r2SCAN+D4 predicts that Mo1 S1 Te1 [Pmma] has a net magnetic moment of 0.00 μB/atom.
r²SCAN gives Au1 In1 Lu1 [P6̄2m] a net magnetic moment of 0.00 μB/atom.
r²SCAN gives Hg1 In1 Li1 Pb1 [Pmm2] a net magnetic moment of 0.00 μB/atom.
r²SCAN predicts that NaTaN2 [R-3m] has a net magnetic moment of 0.00 μB/atom.